Calculated properties

r2SCAN+rVV10 gives wurtzite AlN with In on 12.5% of the cation sites and Y on 12.5% of the cation sites (stress-free, one quasi-random Al36In6Y6N48 cell) a mean bond length at In sites of 2.140 angstrom.